First-principles data

Calculations on the reaction N-H* + Hf(NMe2)4 → N-Hf(NMe2)3* + HNMe2 (first ligand exchange) on θ-TaN(0001), with a full layer of NH in the places of the next N (0.89 nm² cell) with r2SCAN+rVV10 (remark: crowded by its periodic images; its electronic state is in doubt) yield a H-N distance at the transition state (a bond that the reaction forms) of 1.38 Å, a Hf-N distance at the transition state (a bond that the reaction forms) of 3.50 Å, a N-H distance at the transition state (a bond that the reaction breaks) of 1.18 Å, a Hf-N distance at the transition state (a bond that the reaction breaks) of 2.30 Å and a lower bound on the transition state's imaginary frequency of 491 cm-1.